Simulation summary

| formula | symmetry | functional | remark | ΔH_f [eV atom⁻¹] |
|---|---|---|---|---|
| BaSrZrPbO6 | F-43m | LDA | doubtful: it includes the strain energy of another functional's geometry | -2.87 |
| Zn3CdSe4 | #215 | PBEsol | - | -0.63 |
| Mn9TmMg2 | #194 | PBE | - | 0.13 |
| TiZrHfN3 | #44 | PBE | doubtful: it includes the strain energy of another functional's geometry | -1.82 |